formula	symmetry	functional	remark	result
RuSb	Pnma	r2SCAN	not checked against measurements	total EPC strength λ 0.718; transport electron-phonon coupling constant λ_tr along a 0.965; transport e-ph coupling strength in the b direction, λ_tr,b 0.699; λ_tr,c 0.913; ω_log 11.1 meV
YRh₂Si₂	I4/mmm	r2SCAN + SOC	not checked against measurements	total EPC strength λ 0.336; transport electron-phonon coupling constant λ_tr along a 0.348; λ_tr,c 0.330; ω_log 23.9 meV